Calculated properties

We ran r2SCAN+rVV10//rev-vdW-DF2 on atomic H adsorbed on Ru(10-15) precovered with 3.0 tmm per nm² (1.35 nm² cell, tmm: trimethylenemethane) (remark: the same calculation in rev-vdW-DF2 missed its lab check on clean surfaces; the search may have missed a lower arrangement of the layer) and found that its formation energy (against H2(g)) is -0.54 eV and its change in adsorption energy from the clean surface (positive if weaker) is 0.22 eV. We ran DFT (r2SCAN) on an O atom (bonded to 1 Ga and 2 Zn; 2.34 Å from the defect) at interstitial H (charge -1; as a hydroxyl; nearest metals Zn at 2.4 Å, Ga at 2.4 Å, Zn at 2.4 Å, Zn at 2.6 Å and Ga at 3.2 Å) in Ga-Zn-O in the amorphous phase (Ga:Zn at. ratio 1:1) (remark: such values missed their lab check; a learned potential made the glass; metals trap two of the electrons; includes a lasting rearrangement of the glass; the sign means little, as η is near 1) and found that its quadrupole coupling C_Q of ¹⁷O is 3.72 MHz and its field-gradient asymmetry η is 0.98. When F on O's site next to Ga on Mg's site in MgO (Fm-3m) (charge 0, atom: Ga with 5 O at 2.10 to 2.29 Å and 1 F at 2.55 Å, part of the defect) is calculated with PBEsol ΔSCF on r2SCAN geometries (remark: such values missed their lab check, which had only other elements), the core-level Ga 2p binding-energy shift (relative to Ga on Mg's site at charge +1) is -1.82 eV. We ran rev-vdW-DF2 on the dissociation of adsorbed Si₂H₆ into adsorbed SiH₃SiH₂ and H on Co/Si-terminated CoSi(100) with 8.5 preadsorbed Cl atoms per nm² (periodic surface cell of 1.17 square nanometres) (remark: this method missed its lab check on clean surfaces' barriers; the layer rearranges into a higher form than its reference, and a lower one may exist; it binds differently on the clean surface) and found that its energy of the transition state less that on the clean surface, both relative to the gas is 2.87 eV. We ran r2SCAN+rVV10 on the reaction Al-O + H2 → Al-H + H-O of one molecule with one Al-O bond in Zr₂Al₂O₇ in non-crystalline form (for one 1.86 Å Al–O bond chosen for a low-energy transition state, attacked Al bonded to 5 O, leaving O bonded to 2 Al and 2 Zr at 90°, 132° and 140° to that bond) (remark: this method missed its lab check on reaction energies; a learned potential made the glass; other bonds change too; the search is unsure in glasses with a metal) and found that its reaction energy (from the free gas and the empty glass, negative if favourable) is 0.77 eV. We ran DD-r2SCAN on a vacancy of Y in cubic Y2O3 (Ia-3) (on the Y site with 6 O neighbours at a mean 2.28 Å, net spin 0 μB at charge -1 and 1 μB at charge -2, in a metastable form at charge -1) (remark: one charge is never the lowest (negative U); a lower electronic state was found; one charge would lose its carrier to a band; the host itself traps this carrier about as well) and found that its transition level above valence band (-1/-2) is -0.13 eV and its transition level below conduction band (-1/-2) is 6.94 eV. We ran optB88-vdW//rev-vdW-DF2 on the reaction [CH3][N]1[Si]2[N]([CH3])[C]12[CH3]* → cyclo[C(CH3)(NCH3)N(CH3)Si]* on Ni/Si-terminated NiSi(010) (axes b < a < c) (remark: not checked against measurements; a bond is so stretched that an adsorbate may be little more than its pieces) and found that its reaction energy (each species adsorbed separately) is 0.31 eV. When the reaction Ti(N(CH3)2)4(g) + SiH4(g) → TiSi(s) + 4 CH3NCH2(g) + 4 H2(g) is calculated with ωB97M-V with measured sublimation enthalpies and rev-vdW-DF2's formation energy of the solid (remark: this method missed its lab check), the reaction enthalpy at 298 K is 3.63 eV. We ran LC-ωPBE-D3(BJ)/SMD//B3LYP-D4 on the aqueous reaction H2O2 + Si(OH)3(OGa(OH)2(H2O)) → Ga(OH)2(OOH)(H2O) + Si(OH)4 (undissociated molecules at 1 mol/L in pure water, no explicit solvent) (remark: checked against only a few measurements) and found that its Gibbs energy of reaction at 25 °C is 24.8 kJ/mol. We ran r2SCAN+rVV10 on K_Pb in clausthalite (PbSe) and found that its distance from the K atom to its nearest neighbour, Se (charge -1) is 3.15 Å and its displacement of the K atom from the lattice site (charge -1) is 0.00 Å. When m-Hf₀.₅Zr₀.₅O₂ (space group P21/c) with substitutional Y at 3.12% of cation sites and F at 1.56% of anion sites (relaxed lattice parameters and positions (zero stress), one Zr₁₆Hf₁₅YO₆₃F SQS, no configurational averaging) is calculated with hybrid DFT (HSE06), the mean static permittivity (at fixed strain) is 18.0, the lowest principal static permittivity (at fixed strain) is 15.2, the middle principal static permittivity (at fixed strain) is 18.6 and the highest principal static permittivity (at fixed strain) is 20.1. We ran hybrid DFT (HSE06) on V_Al near the Al₀.₂₅Ga₀.₇₅N/GaN(0001) interface, with the Al₀.₂₅Ga₀.₇₅N pseudomorphic (6.1-Å depth in Al₀.₂₅Ga₀.₇₅N relative to interface 2, where Al₀.₂₅Ga₀.₇₅N meets the (0001̄) N-face of GaN, 4 bonds to N) (remark: one site in one model; the defect moves or rebonds away from this site; this method missed its lab check) and found that its isotropic N-14 hyperfine coupling of the atom with the most spin (charge state +2) is 66.0 MHz.